Calculated properties

Crystal & Symmetry & System & Theory & Remark & Result \\
\hline
Ru4CuAl5 & - & slab model of the (110) surface, ~9 Å slab cut parallel to {310} of the cubic parent structure, with Ni occupying the outermost Ru sites & DFT (LDA) & - & average DOS within approximately ±0.2 eV of the Fermi level 0.524 states/eV per atom \\
Zr2NbSe6 & C2/m & sheet, 1 layer & r2SCAN+D3(BJ) & - & average DOS within approximately ±0.2 eV of the Fermi level 0.362 states/eV per atom \\
SrPtGe & P213 & (001) surface plane, 13.2 Å thick & MS1 & - & average DOS within approximately ±0.2 eV of the Fermi level 0.385 states/eV per atom \\
Zr4CuSe4S4 & F-43m & (001) surface plane, 10.4 Å thick & HSEsol & - & average DOS within approximately ±0.2 eV of the Fermi level 0.267 states/eV per atom \\
LaYBC2 & I4mm & - & DFT (r2SCAN) & - & average DOS within approximately ±0.2 eV of the Fermi level 0.286 states/eV per atom \\
HfPtZn & Cmcm & (100) surface plane, 8.6 Å thick & SG4 & doubtful & average DOS within approximately ±0.2 eV of the Fermi level 0.630 states/eV per atom \\
Ti5AlSn2 & I4/mcm & (100) surface plane, 10.5 Å thick & DFT (r2SCAN) & - & average DOS within approximately ±0.2 eV of the Fermi level 1.304 states/eV per atom \\
TaCo3 & I4/mmm & (100) surface, 7.2 Å film & DFT (r2SCAN) & - & average DOS within approximately ±0.2 eV of the Fermi level 0.671 states/eV per atom; spin polarization P close to the Fermi level -40.55 %; largest on-site spin moment 1.893 μ_B \\
BaIrPtGa2 & P4/nmm & (100) surface plane, 4.4 Å thick & r2SCAN+SOC & - & average DOS within approximately ±0.2 eV of the Fermi level 0.622 states/eV per atom \\
Zr2AlN & R-3m & - & OFR2 & - & average DOS within approximately ±0.2 eV of the Fermi level 0.377 states/eV per atom; Fermi velocity averaged over the Fermi surface 4.596 10⁵ m/s \\
Y5InTe4 & - & slab model of the (001) surface, ~9 Å thick, indexed on the ordered crystal's axes & DFT-PBEsol & - & average DOS within approximately ±0.2 eV of the Fermi level 0.436 states/eV per atom \\
CaAuAl2 & Cmcm & (001) surface plane, 3.5 Å thick & HSEsol & - & average DOS within approximately ±0.2 eV of the Fermi level 0.626 states/eV per atom \\
Pt3Si & Pnma & (001) surface plane, 5.5 Å thick & hybrid DFT (HSE06) & - & average DOS within approximately ±0.2 eV of the Fermi level 0.493 states/eV per atom \\
Pt3Ag2 & I4/mmm & (110) surface, 3.9 Å film & DFT (r2SCAN) & doubtful & average DOS within approximately ±0.2 eV of the Fermi level 1.074 states/eV per atom \\
In3AsSb2 & C2/m & (010) surface plane, 8.9 Å thick & hybrid DFT (HSE06) & - & average DOS within approximately ±0.2 eV of the Fermi level 0.369 states/eV per atom \\
YCuPb & P63mc & (10-10) surface, 15.8 Å film & hybrid DFT (HSE06) & - & average DOS within approximately ±0.2 eV of the Fermi level 0.279 states/eV per atom \\
Ir4Rh4Ni & I4/mmm & - & hybrid DFT (HSE06) & - & average DOS within approximately ±0.2 eV of the Fermi level 0.891 states/eV per atom \\
L21 VNi2Al & - & - & DFT (LDA) & - & average DOS within approximately ±0.2 eV of the Fermi level 0.977 states/eV per atom; Fermi velocity averaged over the Fermi surface 2.273 10⁵ m/s \\
Ni4Au2Si7 & - & (001) film, about 8 Å thick, with Pt for the outermost Ni & hybrid DFT (HSE06) & - & average DOS within approximately ±0.2 eV of the Fermi level 0.287 states/eV per atom \\
ZrTa2NbN4 & P-6m2 & (11-20) surface plane, 4.5 Å thick & hybrid DFT (HSE06) & - & average DOS within approximately ±0.2 eV of the Fermi level 0.478 states/eV per atom \\
MnPt2Cu6 & C2/m & (100) surface plane, 15.8 Å thick & DFT (LDA) & not the ground state & average DOS within approximately ±0.2 eV of the Fermi level 0.426 states/eV per atom; spin polarization P close to the Fermi level -9.07 %; largest on-site spin moment 3.495 μ_B \\
RuRh2Co2Al5 & Cm & (010) surface plane, 4.1 Å thick & GAM & - & average DOS within approximately ±0.2 eV of the Fermi level 0.804 states/eV per atom; spin polarization P close to the Fermi level -33.20 %; largest on-site spin moment 1.486 μ_B \\
LiFeN & Pmn21 & (100) surface, 7.1 Å film & DFT (LDA) & - & average DOS within approximately ±0.2 eV of the Fermi level 0.531 states/eV per atom; spin polarization P close to the Fermi level -45.02 %; largest on-site spin moment 1.968 μ_B \\
CoPd2 & C2/m & - & DFT-PBEsol & - & average DOS within approximately ±0.2 eV of the Fermi level 0.953 states/eV per atom; spin polarization P close to the Fermi level -71.04 %; G_VRH 70.95 GPa; Young's modulus (Voigt–Reuss–Hill average) 190.9 GPa; largest on-site spin moment 2.030 μ_B; VRH Poisson's ratio 0.345 \\
La3NPBi & P21/m & (010) surface, 6.5 Å film & optPBE-vdW & - & average DOS within approximately ±0.2 eV of the Fermi level 0.468 states/eV per atom \\
ScPdGa & Pnma & (001) surface plane, 15.0 Å thick & DFT (r2SCAN) & - & average DOS within approximately ±0.2 eV of the Fermi level 0.677 states/eV per atom \\
rhombohedral polonium & - & (10-10) surface plane, 8.2 Å thick & DFT-PBEsol & - & average DOS within approximately ±0.2 eV of the Fermi level 0.357 states/eV per atom \\
Pt5Au & P4/mmm & - & LDA (VWN) & - & average DOS within approximately ±0.2 eV of the Fermi level 1.527 states/eV per atom \\
SrCaAu2Zn2 & P-3m1 & (11-20) surface plane, 9.0 Å thick & DFT-PBEsol & - & average DOS within approximately ±0.2 eV of the Fermi level 0.581 states/eV per atom \\
TiV & P4/nmm & (001) surface, 12.9 Å film & HISS & - & average DOS within approximately ±0.2 eV of the Fermi level 0.992 states/eV per atom \\
Hf4C2SiGe & P-6m2 & (11-20) surface plane, 4.9 Å thick & hybrid DFT (HSE06) & - & average DOS within approximately ±0.2 eV of the Fermi level 0.515 states/eV per atom \\
TaV2Fe3 & P4/mmm & - & r2SCAN+rVV10 & - & average DOS within approximately ±0.2 eV of the Fermi level 0.556 states/eV per atom \\